DFT results

At the ωB97M-V/SMD//B3LYP-D4 level, aqueous-phase Ge–H bond breaking by F⁻ attack on a GeH(GeH3)F–H cluster representing germanium (microsolvated by 3 extra waters, 1 mol/L etchant, associative route) (remark: this method missed its lab check) shows an electronic energy of the reactant complex relative to the separated reactants of -27.4 kJ/mol, an electronic energy of the intermediate relative to the separated reactants (adduct) of -50.9 kJ/mol, an electronic energy of the second transition state relative to the separated reactants (Ge-H breaks and H transfer) of 103.5 kJ/mol and an electronic energy of the product complex relative to the separated reactants of -47.3 kJ/mol.

At the ωB97M-V/SMD//B3LYP-D4 level, P-O cleavage in PO(OH)2-OPO(OH)2 (cluster model of PSG, etchant: HF2⁻, solvent: water) (microsolvated by 3 extra waters, 1 mol/L etchant, associative route) (remark: this method missed its lab check) shows an electronic energy of the reactant complex relative to the separated reactants of -116.6 kJ/mol, an electronic energy of the first transition state relative to the separated reactants (P-F forms and H transfer) of -38.0 kJ/mol, an electronic energy of the first intermediate relative to the separated reactants (adduct) of -69.7 kJ/mol, an electronic energy of the second transition state relative to the separated reactants (H transfer) of -69.1 kJ/mol, an electronic energy of the second intermediate relative to the separated reactants (adduct) of -88.7 kJ/mol and an electronic energy of the third transition state relative to the separated reactants (P-O breaks and 3 H transfers) of -62.4 kJ/mol.

At the ωB97M-V/SMD//B3LYP-D4 level, the aqueous cleavage of the Si-O bond of Si(CH=CH2)(OH)2-OSiH3 (a cluster model of a low-k film or a silane's monolayer) by H3PO4 (microsolvated by 3 extra waters, 1 mol/L etchant, associative route) (remark: this method missed its lab check) shows an electronic energy of the reactant complex relative to the separated reactants of -48.6 kJ/mol, an electronic energy of the first transition state relative to the separated reactants (Si-O forms) of -11.7 kJ/mol, an electronic energy of the first intermediate relative to the separated reactants (adduct) of -13.8 kJ/mol, an electronic energy of the second transition state relative to the separated reactants (H transfer) of 12.4 kJ/mol, an electronic energy of the second intermediate relative to the separated reactants (adduct) of -10.0 kJ/mol and an electronic energy of the third transition state relative to the separated reactants (Si-O breaks) of -5.3 kJ/mol.

According to ωB97M-V/SMD//B3LYP-D4, the aqueous cleavage of the Sn-O bond of Sn(OH)3-OZn(OH)(H2O)2 (a cluster model of an oxide of In, Ga, Zn or Sn, such as IGZO or ITO) by acid hydrolysis with H3O⁺ (3 further explicit waters, etchant at 1 mol/L, hydrolysis) (remark: this method missed its lab check; includes the metal's uptake of water; the metal may hold too few waters; forms with a further bridge, which can be much lower, were left out) has an electronic energy of the reactant complex relative to the separated reactants of -194.7 kJ/mol, an electronic energy of the transition state relative to the separated reactants (Sn-O breaks) of -118.9 kJ/mol and an electronic energy of the product complex relative to the separated reactants of -169.6 kJ/mol.

At the ωB97M-V/SMD//B3LYP-D4 level, the aqueous oxidation of the Ge-Si bond of Ge(OSiH3)(SiH3)2-SiH3 (a cluster model of SiGe under its native oxide) by HO2⁻ (3 further explicit waters, etchant at 1 mol/L, multistep oxidation) (remark: this method missed its lab check) shows an electronic energy of the reactant complex relative to the separated reactants of -34.9 kJ/mol, an electronic energy of the first intermediate relative to the separated reactants (adduct) of -58.5 kJ/mol, an electronic energy of the second transition state relative to the separated reactants (Si-O forms and Ge-O breaks) of -46.9 kJ/mol, an electronic energy of the second intermediate relative to the separated reactants (with the bond whole) of -71.3 kJ/mol, an electronic energy of the third transition state relative to the separated reactants (Ge-O forms, Ge-Si breaks, O-O breaks and H transfer) of -46.5 kJ/mol and an electronic energy of the product complex relative to the separated reactants of -505.9 kJ/mol.

According to ωB97M-V/SMD//B3LYP-D4, the aqueous cleavage of the B-O bond of B(OH)2-OSi(OH)3 (a cluster model of borosilicate glass) by HF with acetic acid (3 extra explicit H2O, [preassociated etchant] = 1 M, associative mechanism) (remark: this method missed its lab check) has an electronic energy of the reactant complex relative to the separated reactants of -52.6 kJ/mol, an electronic energy of the first transition state relative to the separated reactants (B-F forms) of -30.0 kJ/mol, an electronic energy of the first intermediate relative to the separated reactants (adduct) of -49.7 kJ/mol, an electronic energy of the second transition state relative to the separated reactants (H transfer) of -47.2 kJ/mol, an electronic energy of the second intermediate relative to the separated reactants (adduct) of -72.4 kJ/mol and an electronic energy of the third transition state relative to the separated reactants (2 H transfers) of -31.8 kJ/mol.

At the ωB97M-V/SMD//B3LYP-D4 level, the rupture of the Sn–O linkage of Sn(OH)3–OSi(OH)3 (a molecular model of tin silicate) on reaction with HF in water (3 additional explicit waters, etchant concentration 1 mol/L, via initial coordination of the entering group to the metal) (remark: this method missed its lab check; includes the metal's uptake of water; the metal may hold too few waters; forms with a further bridge, which can be much lower, were left out) shows an electronic energy of the reactant complex relative to the separated reactants of -119.3 kJ/mol, an electronic energy of the first transition state relative to the separated reactants (Sn-F forms and 2 H transfers) of -67.7 kJ/mol, an electronic energy of the intermediate relative to the separated reactants (with the bond whole and a new group other than water on the metal) of -117.5 kJ/mol, an electronic energy of the second transition state relative to the separated reactants (Sn-O breaks) of -96.5 kJ/mol and an electronic energy of the product complex relative to the separated reactants of -125.7 kJ/mol.

According to ωB97M-V/SMD//B3LYP-D4, aqueous Ti-O scission with H2PO4⁻ as the etching species (Ti(OH)3-OTi(OH)3 cluster for TiO2) (3 additional explicit waters, etchant concentration 1 mol/L, via initial coordination of the entering group to the metal) (remark: this method missed its lab check; includes the metal's uptake of water; the metal may hold too few waters; forms with a further bridge, which can be much lower, were left out) has an electronic energy of the reactant complex relative to the separated reactants of -83.8 kJ/mol, an electronic energy of the first transition state relative to the separated reactants (Ti-O forms) of -74.9 kJ/mol, an electronic energy of the first intermediate relative to the separated reactants (with the bond whole and a new group other than water on the metal) of -95.7 kJ/mol, an electronic energy of the second transition state relative to the separated reactants (Ti-O forms) of -91.7 kJ/mol, an electronic energy of the second intermediate relative to the separated reactants (with the bond whole and a new group other than water on the metal) of -119.7 kJ/mol and an electronic energy of the third transition state relative to the separated reactants (2 H transfers) of -50.8 kJ/mol.

According to ωB97M-V/SMD//B3LYP-D4, Si–O bond cleavage in Si(OSiH3)(OH)2-OSiH3 (a cluster model of SiO2) by H3PO4 together with H3O⁺ in aqueous solution (3 extra explicit H2O, [preassociated etchant] = 1 M, associative mechanism) (remark: this method missed its lab check) has an electronic energy of the reactant complex relative to the separated reactants of -50.1 kJ/mol, an electronic energy of the first transition state relative to the separated reactants (Si-O forms) of -15.8 kJ/mol, an electronic energy of the first intermediate relative to the separated reactants (adduct) of -22.5 kJ/mol, an electronic energy of the second transition state relative to the separated reactants (H transfer) of -11.5 kJ/mol, an electronic energy of the second intermediate relative to the separated reactants (adduct) of -15.0 kJ/mol and an electronic energy of the third transition state relative to the separated reactants (Si-O breaks) of -7.7 kJ/mol.

According to ωB97M-V/SMD//B3LYP-D4, hydrolysis of the Si–N bond in the silicon nitride cluster model Si(OH)3-NH2 by water in aqueous solution (associative pathway in pure water, 6 extra explicit H2O) (remark: this method missed its lab check) has an electronic energy of the reactant complex relative to the separated reactants of -56.3 kJ/mol, an electronic energy of the first transition state relative to the separated reactants (Si-O forms) of -24.9 kJ/mol, an electronic energy of the first intermediate relative to the separated reactants (adduct) of -28.6 kJ/mol, an electronic energy of the second transition state relative to the separated reactants (H transfer) of -22.0 kJ/mol, an electronic energy of the second intermediate relative to the separated reactants (adduct) of -18.3 kJ/mol and an electronic energy of the third transition state relative to the separated reactants (2 H transfers) of -14.6 kJ/mol.

According to ωB97M-V/SMD//B3LYP-D4, hydrolytic Si–N scission mediated by aqueous HF in a SiF3-N(SiH3)2 cluster representing silicon nitride (microsolvated by 3 extra waters, 1 mol/L etchant, associative route) (remark: this method missed its lab check) has an electronic energy of the reactant complex relative to the separated reactants of -31.8 kJ/mol, an electronic energy of the first transition state relative to the separated reactants (Si-F forms and H transfer) of -28.8 kJ/mol, an electronic energy of the first intermediate relative to the separated reactants (adduct) of -78.3 kJ/mol, an electronic energy of the second transition state relative to the separated reactants (H transfer) of -40.7 kJ/mol, an electronic energy of the second intermediate relative to the separated reactants (adduct) of -63.0 kJ/mol and an electronic energy of the third transition state relative to the separated reactants (Si-O forms) of -57.3 kJ/mol.

At the ωB97M-V/SMD//B3LYP-D4 level, the Si-Si bond-breaking attack of HF2⁻(aq) on the SiH(SiH3)2-SiH3 cluster model of silicon (microsolvated by 3 extra waters, 1 mol/L etchant, associative route) (remark: this method missed its lab check) shows an electronic energy of the reactant complex relative to the separated reactants of -21.0 kJ/mol, an electronic energy of the first transition state relative to the separated reactants (Si-F forms and 2 H transfers) of 16.5 kJ/mol, an electronic energy of the intermediate relative to the separated reactants (adduct) of 10.1 kJ/mol, an electronic energy of the second transition state relative to the separated reactants (Si-Si breaks and H transfer) of 65.9 kJ/mol and an electronic energy of the product complex relative to the separated reactants of -105.8 kJ/mol.

At the ωB97M-V/SMD//B3LYP-D4 level, aqueous In-O scission with H2PO4⁻ as the etching species (In(OH)2(H2O)-OIn(OH)2(H2O) cluster for In2O3) (3 additional explicit waters, etchant concentration 1 mol/L, via initial coordination of the entering group to the metal) (remark: this method missed its lab check; includes the metal's uptake of water; the metal may hold too few waters; forms with a further bridge, which can be much lower, were left out) shows an electronic energy of the reactant complex relative to the separated reactants of -113.5 kJ/mol, an electronic energy of the first transition state relative to the separated reactants (In-O forms) of -105.5 kJ/mol, an electronic energy of the first intermediate relative to the separated reactants (with the bond whole and a new group other than water on the metal) of -164.1 kJ/mol, an electronic energy of the second transition state relative to the separated reactants (In-O forms and H transfer) of -149.3 kJ/mol, an electronic energy of the second intermediate relative to the separated reactants (with the bond whole and a new group other than water on the metal) of -158.8 kJ/mol and an electronic energy of the third transition state relative to the separated reactants (In-O breaks) of -119.6 kJ/mol.

According to ωB97M-V/SMD//B3LYP-D4, the wet-chemical step in which aqueous HF2⁻ breaks the Si-Cl bond on post-halogen-etch silicon (modeled as the cluster Si(SiH3)3-Cl) (extra explicit H2O: 3, etchant: 1 mol/L, pathway: direct, no adduct) (remark: this method missed its lab check) has an electronic energy of the reactant complex relative to the separated reactants of -41.4 kJ/mol and an electronic energy of the product complex relative to the separated reactants of -89.8 kJ/mol.

According to ωB97M-V/SMD//B3LYP-D4, the aqueous cleavage of the B-O bond of B(OH)2-OSi(OH)3 (a cluster model of borosilicate glass) by two HF (3 extra explicit H2O, [preassociated etchant] = 1 M, associative mechanism) (remark: this method missed its lab check) has an electronic energy of the reactant complex relative to the separated reactants of -41.9 kJ/mol, an electronic energy of the first transition state relative to the separated reactants (B-F forms and H transfer) of -16.7 kJ/mol, an electronic energy of the first intermediate relative to the separated reactants (adduct) of -56.2 kJ/mol, an electronic energy of the second transition state relative to the separated reactants (H transfer) of -36.7 kJ/mol, an electronic energy of the second intermediate relative to the separated reactants (adduct) of -63.6 kJ/mol and an electronic energy of the third transition state relative to the separated reactants (B-O breaks and 3 H transfers) of -30.6 kJ/mol.

According to ωB97M-V/SMD//B3LYP-D4, the aqueous cleavage of the Si-Si bond of Si(SiH3)(PH2)(OH)-SiH3 (a cluster model of silicon with phosphorus) by water (associative pathway in pure water, 3 extra explicit H2O) (remark: this method missed its lab check) has an electronic energy of the reactant complex relative to the separated reactants of -29.7 kJ/mol, an electronic energy of the first transition state relative to the separated reactants (Si-O forms and 2 H transfers) of 50.4 kJ/mol, an electronic energy of the intermediate relative to the separated reactants (adduct) of 41.6 kJ/mol, an electronic energy of the second transition state relative to the separated reactants (Si-Si breaks and 2 H transfers) of 56.2 kJ/mol and an electronic energy of the product complex relative to the separated reactants of -119.7 kJ/mol.

According to ωB97M-V/SMD//B3LYP-D4, the SiON wet-etch step in which F⁻ cleaves the Si-O bond of the model cluster Si(NH2)2(OH)-OSiH3 in water (microsolvated by 3 extra waters, 1 mol/L etchant, associative route) (remark: this method missed its lab check) has an electronic energy of the reactant complex relative to the separated reactants of -52.9 kJ/mol, an electronic energy of the first transition state relative to the separated reactants (Si-F forms) of -22.5 kJ/mol, an electronic energy of the intermediate relative to the separated reactants (adduct) of -58.2 kJ/mol, an electronic energy of the second transition state relative to the separated reactants (Si-O breaks) of -6.4 kJ/mol and an electronic energy of the product complex relative to the separated reactants of -71.9 kJ/mol.

At the ωB97M-V/SMD//B3LYP-D4 level, the aqueous oxidation of the Si-Si bond of SiH3-SiH3 (a cluster model of silicon) by H2O2 (stepwise oxidation mechanism, 3 additional explicit waters, etchant concentration 1 mol/L) (remark: this method missed its lab check) shows an electronic energy of the reactant complex relative to the separated reactants of -14.3 kJ/mol, an electronic energy of the first transition state relative to the separated reactants (Si-O forms and 2 H transfers) of 61.0 kJ/mol, an electronic energy of the intermediate relative to the separated reactants (adduct) of 59.8 kJ/mol, an electronic energy of the second transition state relative to the separated reactants (Si-O forms, Si-Si breaks, O-O breaks and H transfer) of 90.5 kJ/mol and an electronic energy of the product complex relative to the separated reactants of -527.6 kJ/mol.

At the ωB97M-V/SMD//B3LYP-D4 level, the aqueous cleavage of the Si-N bond of Si(NH2)2F-NHSiH3 (a cluster model of silicon nitride) by water (6 further explicit waters, in pure water, associative path) (remark: this method missed its lab check) shows an electronic energy of the reactant complex relative to the separated reactants of -35.0 kJ/mol, an electronic energy of the first transition state relative to the separated reactants (Si-O forms) of -24.8 kJ/mol, an electronic energy of the first intermediate relative to the separated reactants (adduct) of -39.2 kJ/mol, an electronic energy of the second transition state relative to the separated reactants (H transfer) of -8.7 kJ/mol, an electronic energy of the second intermediate relative to the separated reactants (adduct) of -10.3 kJ/mol and an electronic energy of the third transition state relative to the separated reactants (2 H transfers) of -9.2 kJ/mol.

According to ωB97M-V/SMD//B3LYP-D4, aqueous-phase Si–C bond cleavage by H2O in Si(CH2SiH3)F2-CH2SiH3 (SiC or SiCO cluster model) (model with 3 extra explicit waters, reacting directly in pure water without forming an adduct) (remark: this method missed its lab check) has an electronic energy of the reactant complex relative to the separated reactants of -21.0 kJ/mol, an electronic energy of the transition state relative to the separated reactants (Si-O forms, Si-C breaks and 4 H transfers) of 122.4 kJ/mol and an electronic energy of the product complex relative to the separated reactants of -111.2 kJ/mol.

According to ωB97M-V/SMD//B3LYP-D4, the aqueous-phase reaction in which peroxyacetic acid oxidizes the Ge-Ge bond of the germanium model cluster GeH2F-GeH3 (stepwise oxidation mechanism, 3 additional explicit waters, etchant concentration 1 mol/L) (remark: this method missed its lab check) has an electronic energy of the reactant complex relative to the separated reactants of -33.4 kJ/mol, an electronic energy of the first transition state relative to the separated reactants (Ge-O forms and 2 H transfers) of 5.0 kJ/mol, an electronic energy of the intermediate relative to the separated reactants (adduct) of 0.3 kJ/mol and an electronic energy of the product complex relative to the separated reactants of -414.0 kJ/mol.

According to ωB97M-V/SMD//B3LYP-D4, water-induced Ge–Sn bond scission in aqueous Ge(OH)3-SnH3 (a molecular model of GeSn) (associative pathway in pure water, 3 extra explicit H2O) (remark: this method missed its lab check) has an electronic energy of the reactant complex relative to the separated reactants of -35.7 kJ/mol, an electronic energy of the first transition state relative to the separated reactants (Ge-O forms and 2 H transfers) of 36.9 kJ/mol, an electronic energy of the first intermediate relative to the separated reactants (adduct) of 32.4 kJ/mol, an electronic energy of the second transition state relative to the separated reactants (Ge-Sn breaks) of 78.2 kJ/mol, an electronic energy of the second intermediate relative to the separated reactants (with the bond broken and a new group on the center) of 67.0 kJ/mol and an electronic energy of the third transition state relative to the separated reactants (H transfer) of 100.0 kJ/mol.

According to ωB97M-V/SMD//B3LYP-D4, zirconium–oxygen bond rupture by H2O2 in water, with the oxygen–oxygen bond preserved, for the Zr(OH)3–OSi(OH)3 cluster representing zirconium silicate (3 additional explicit waters, etchant concentration 1 mol/L, via initial coordination of the entering group to the metal) (remark: this method missed its lab check; includes the metal's uptake of water; the metal may hold too few waters; forms with a further bridge, which can be much lower, were left out) has an electronic energy of the reactant complex relative to the separated reactants of -95.7 kJ/mol, an electronic energy of the first transition state relative to the separated reactants (Zr-O forms) of -92.0 kJ/mol, an electronic energy of the first intermediate relative to the separated reactants (with the bond whole and a new group other than water on the metal) of -106.2 kJ/mol, an electronic energy of the second transition state relative to the separated reactants (3 H transfers) of -72.5 kJ/mol, an electronic energy of the second intermediate relative to the separated reactants (with the bond whole and a new group other than water on the metal) of -137.6 kJ/mol and an electronic energy of the third transition state relative to the separated reactants (Zr-O forms and 2 H transfers) of -94.5 kJ/mol.

According to ωB97M-V/SMD//B3LYP-D4, the aqueous cleavage of the B-N bond of B(OH)2-NHBH2 (a cluster model of boron nitride) by F⁻ (3 further explicit waters, etchant at 1 mol/L, associative path) (remark: this method missed its lab check) has an electronic energy of the reactant complex relative to the separated reactants of -44.1 kJ/mol, an electronic energy of the first transition state relative to the separated reactants (B-F forms) of -13.1 kJ/mol, an electronic energy of the intermediate relative to the separated reactants (adduct) of -42.4 kJ/mol, an electronic energy of the second transition state relative to the separated reactants (B-N breaks and H transfer) of 53.8 kJ/mol and an electronic energy of the product complex relative to the separated reactants of -71.2 kJ/mol.

At the ωB97M-V/SMD//B3LYP-D4 level, hydrolytic Si–N scission mediated by aqueous H3PO4 in a Si(NH2)F2-NH2 cluster representing silicon nitride (microsolvated by 3 extra waters, 1 mol/L etchant, associative route) (remark: this method missed its lab check) shows an electronic energy of the reactant complex relative to the separated reactants of -35.7 kJ/mol, an electronic energy of the first transition state relative to the separated reactants (Si-O forms and H transfer) of -15.8 kJ/mol, an electronic energy of the first intermediate relative to the separated reactants (adduct) of -96.3 kJ/mol, an electronic energy of the second transition state relative to the separated reactants (H transfer) of -75.8 kJ/mol, an electronic energy of the second intermediate relative to the separated reactants (adduct) of -133.2 kJ/mol and an electronic energy of the third transition state relative to the separated reactants (Si-O forms) of -118.7 kJ/mol.

According to ωB97M-V/SMD//B3LYP-D4, the Sn(OH)3-NHSn(OH)3 + H3O⁺ acid hydrolysis reaction (aq, Sn–N cleavage, cluster model of oxidized Sn nitride surface) (1 M etchant, +3 explicit H2O, hydrolytic cleavage) (remark: this method missed its lab check; includes the metal's uptake of water; the metal may hold too few waters; forms with a further bridge, which can be much lower, were left out) has an electronic energy of the reactant complex relative to the separated reactants of -199.0 kJ/mol and an electronic energy of the product complex relative to the separated reactants of -197.4 kJ/mol.

According to ωB97M-V/SMD//B3LYP-D4, the aqueous cleavage of the B-O bond of BF2-OSi(OH)3 (a cluster model of borosilicate glass) by H3PO4 (3 further explicit waters, etchant at 1 mol/L, associative path) (remark: this method missed its lab check) has an electronic energy of the reactant complex relative to the separated reactants of -59.9 kJ/mol, an electronic energy of the first intermediate relative to the separated reactants (adduct) of -113.0 kJ/mol, an electronic energy of the second transition state relative to the separated reactants (2 H transfers) of -85.0 kJ/mol, an electronic energy of the second intermediate relative to the separated reactants (adduct) of -88.4 kJ/mol and an electronic energy of the product complex relative to the separated reactants of -100.4 kJ/mol.

At the ωB97M-V/SMD//B3LYP-D4 level, the aqueous cleavage of the Si-O bond of Si(CH(CH3)2)(OH)2-OSiH3 (a cluster model of a low-k film or a silane's monolayer) by water (helped by H3PO4) (microsolvated by 3 extra waters, 1 mol/L etchant, associative route) (remark: this method missed its lab check) shows an electronic energy of the reactant complex relative to the separated reactants of -47.0 kJ/mol, an electronic energy of the first transition state relative to the separated reactants (Si-O forms and H transfer) of 26.6 kJ/mol, an electronic energy of the intermediate relative to the separated reactants (adduct) of 20.7 kJ/mol, an electronic energy of the second transition state relative to the separated reactants (Si-O breaks and H transfer) of 23.4 kJ/mol and an electronic energy of the product complex relative to the separated reactants of -28.4 kJ/mol.

At the ωB97M-V/SMD//B3LYP-D4 level, the aqueous cleavage of the Ga-O bond of Ga(OH)2(H2O)-OZn(OH)(H2O)2 (a cluster model of an oxide of In, Ga, Zn or Sn, such as IGZO or ITO) by OH⁻ (1 M etchant, +3 explicit H2O, hydrolytic cleavage) (remark: this method missed its lab check; includes the metal's uptake of water; the metal may hold too few waters; forms with a further bridge, which can be much lower, were left out) shows an electronic energy of the reactant complex relative to the separated reactants of -111.3 kJ/mol, an electronic energy of the transition state relative to the separated reactants (Ga-O breaks) of -74.2 kJ/mol and an electronic energy of the product complex relative to the separated reactants of -104.5 kJ/mol.

According to ωB97M-V/SMD//B3LYP-D4, the aqueous cleavage of the Si-O bond of SiH-O at a corner of the cage Si4O6, whose other corners bear H (a cluster model of hydrogen silsesquioxane) by HF with H3O⁺ (3 extra explicit H2O, [preassociated etchant] = 1 M, associative mechanism) (remark: this method missed its lab check) has an electronic energy of the reactant complex relative to the separated reactants of -23.8 kJ/mol, an electronic energy of the first transition state relative to the separated reactants (Si-F forms and H transfer) of -20.3 kJ/mol, an electronic energy of the intermediate relative to the separated reactants (adduct) of -32.3 kJ/mol, an electronic energy of the second transition state relative to the separated reactants (Si-O breaks and 2 H transfers) of -25.0 kJ/mol and an electronic energy of the product complex relative to the separated reactants of -115.5 kJ/mol.

According to ωB97M-V/SMD//B3LYP-D4, the aqueous oxidation of the Si-Si bond of Si(OH)-Si under the dimer of a nine-atom cage cut from Si(100) and capped with H (a cluster model of silicon) by peracetic acid (stepwise oxidation mechanism, 3 additional explicit waters, etchant concentration 1 mol/L) (remark: this method missed its lab check) has an electronic energy of the reactant complex relative to the separated reactants of -45.5 kJ/mol, an electronic energy of the first transition state relative to the separated reactants (Si-O forms and 2 H transfers) of 20.0 kJ/mol, an electronic energy of the intermediate relative to the separated reactants (adduct) of 4.5 kJ/mol, an electronic energy of the second transition state relative to the separated reactants (Si-O forms, Si-Si breaks and O-O breaks) of 11.4 kJ/mol and an electronic energy of the product complex relative to the separated reactants of -568.1 kJ/mol.

At the ωB97M-V/SMD//B3LYP-D4 level, the aqueous reaction Si(NHSiH3)2(OH)-NHSiH3 + OH⁻ (Si–N scission, SiN_x cluster model) (microsolvated by 3 extra waters, 1 mol/L etchant, associative route) (remark: this method missed its lab check) shows an electronic energy of the reactant complex relative to the separated reactants of -72.1 kJ/mol, an electronic energy of the first transition state relative to the separated reactants (Si-O forms) of -27.0 kJ/mol, an electronic energy of the first intermediate relative to the separated reactants (adduct) of -64.7 kJ/mol, an electronic energy of the second transition state relative to the separated reactants (H transfer) of -27.6 kJ/mol, an electronic energy of the second intermediate relative to the separated reactants (adduct) of -37.9 kJ/mol and an electronic energy of the third transition state relative to the separated reactants (Si-N breaks) of -34.6 kJ/mol.